First-principles data

Formula, Space group, Case, Method, Remark, Step dipole per period along the edge (positive values lower the work function) [D]
cubic Co, Fm-3m, "open [11-2] step on the (111) surface, unreconstructed, one layer high, from the vicinal (243) surface with terraces 7.3 Å wide", RPBE on rescaled PBEsol geometries, such dipoles came out smaller than the few measured ones, 0.407